DFT results

Compound  Case  Theory  Remark  Lower limit of log10 of the uptake rate on WC(0001) over that on SiO2 (250 °C)  Lower limit of log10 of the uptake rate on WC(0001) over that on SiO2 (350 °C)  Upper limit of log10 of the uptake rate on WC(0001) over that on SiO2 (250 °C)  Upper limit of log10 of the uptake rate on WC(0001) over that on SiO2 (350 °C)
bare WC(0001), ending in W versus amorphous SiO2 with 4.1 OH per nm²  initial uptake of tricarbonyl(trimethylenemethane)ruthenium with no inhibitor, P$_{prec}$ = 10 Pa  transition-state theory on r²SCAN+rVV10 (no better than guessing on published processes)  this method missed its lab check on sticking probabilities; first steps on ideal surfaces, not a film's selectivity; one patch of a glass that a learned potential made; the limits are for a further step that takes 1 s or no time; the reference surface relaxed to a lower form; the slab has a lower form; this approach missed its lab check on selectivity; uptake on WC(0001) may be too high  7.3  7.0  8.8  10.3